Calculated properties

| Compound | Symmetry | Theory | net spin moment [μB per atom] |
|---|---|---|---|
| TlCuSe2 | P-4m2 | r²SCAN+rVV10 | 0.00 |
| Pd₂SrAs₂ | I4/mmm, tetragonal | r²SCAN+rVV10 | 0.00 |
| ZrBeB | P-6m2 | r²SCAN+rVV10 | 0.00 |
| ordered Hf₀.₇₅Zr₀.₂₅P | P3m1, trigonal | r²SCAN | 0.00 |
| PdSrF₄ | I4/mcm, tetragonal | r²SCAN | 0.00 |
| CuAg₂BaTe₃ | C2/m, monoclinic | r²SCAN | 0.00 |
| MoO₃·H₂O | P1, triclinic | r²SCAN+rVV10 | 0.00 |
| SrBe2Ge2 | P4/nmm | r²SCAN | 0.00 |